Calculated properties

Crystal  Symmetry  Functional  Remark  Calculated bandgap energy [eV]  lab value
M'-fergusonite HoTaO4  -  DFT-HSE06  4f levels left out  5.70  -
Al2 C1 S1  I-42d, #122  DFT-HSE06  -  2.52  -
Ag2HgSnS4  Pmn21  DFT-HSE06  -  1.03  band gap = 1.32 eV (wurtzite-stannite)
Cd1 Ge1 Li2 S4  Pmn2_1, #31  r2SCAN+rVV10  -  2.84  band gap = 3.1 eV
Lu2 Mg1 S4  Pnma, #62  DFT-HSE06  -  2.84  -
Ca3 Ga1 Pt3  Cmcm, #63  DFT-r2SCAN  -  0.00  -
O9 P4  R-3c, #167  DD-r2SCANH  -  9.04  -
As1 K1 Mg1  P4/nmm, #129  r2SCAN+rVV10  -  1.82  -